Simulation summary

r²SCAN on HSE06 geometries gives B on N's site next to N on B's site in h-BN (P63/mmc) (at the measured lattice, charge +1, spin 1/2, about Cs symmetry, nucleus: B with 2 N at 1.38 to 1.41 Å and 1 B at 1.69 Å, 2.41 Å from the atom with the most spin) (remark: in a test radical the isotropic part was over 25% off the all-electron value) an a$_{iso}$(¹¹B) of -8.63 MHz and a ¹¹B anisotropic hyperfine constant b (A∥ = a + 2b) of -1.59 MHz.